DFT results

- C$_3$H$_{11}$N$_{11}$O$_3$ in P$\bar{1}$: r2SCAN+rVV10 nearest-neighbour H–N distance 1.01 Å, nearest-neighbour C–H distance 1.09 Å, nearest-neighbour O–N distance 1.25 Å, distance between nearest nitrogen atoms 1.29 Å, nearest-neighbour C–N distance 1.32 Å
- GdYO2 in R-3m: DFT-r2SCAN CIE L* 71, redness (a*) 4, colour coordinate b* 6, CIE 1976 a,b chroma 7
- BiMnO(PO$_4$) in P$\bar{1}$: r2SCAN+U m$_h$* along a 5.6 m_0
- Sc$_2$Rh$_3$Pd$_3$ in Pmmm: DFT-r2SCAN atomic volume 15 Å3/atom
- HfNF in Pmmn: r2SCAN+rVV10 principal component of the electric field gradient at the hafnium site 27.1 ×10²¹ V/m², (V$_{xx}$ − V$_{yy}$)/V$_{zz}$ at the Hf site 0.44, absolute value of the nuclear quadrupole coupling constant of hafnium 2208 MHz, highest Hf NQR frequency 463 MHz, principal component of the electric field gradient at the nitrogen site 0.53 ×10²¹ V/m², (V$_{xx}$ − V$_{yy}$)/V$_{zz}$ at the N site 0.66
- CuPd$_3$O$_8$ in C2/m: r2SCAN+rVV10 atomic volume 11 Å3/atom
- Fe$_3$Rh$_4$Si in I4/mmm: DFT-r2SCAN CIE L* 78, redness (a*) 1, colour coordinate b* -2, CIE 1976 a,b chroma 2
- FeV(PO4)2 in P1: r2SCAN+U saturation magnetisation μ_0M_s 0.081 T
- ScZn$_4$Al in C2/m: DFT-r2SCAN reflectance (λ = 450 nm) 58 %, reflectance (λ = 550 nm) 60 %, reflectance (λ = 633 nm) 60 %, reflectance (λ = 650 nm) 60 %
- Rb$_2$SeCl$_6$ in Fm$\bar{3}$m: r2SCAN+rVV10 stiffness coefficient c$_{11}$ 29.1 GPa, stiffness coefficient c$_{12}$ 13.9 GPa, stiffness coefficient c$_{44}$ 13.5 GPa
- Sc$_3$P$_2$ in Pnma: DFT-r2SCAN Bader partial charge averaged over Sc sites 1.39 e, Bader partial charge averaged over P sites -2.08 e
- AgFe$_2$Mo$_3$O$_{12}$ in P$\bar{1}$: r2SCAN+U m*$_{DOS}$ (electrons) 11 m_0, effective conduction band density of states (300 K) 9.2e+20 per cm³, splitting between the lowest CB and the next like-spin CB 0.00 eV, hole effective mass m$_h$* 40 m_0, m*$_{DOS}$,h 10 m_0, N$_v$ at 300 K 8.5e+20 per cm³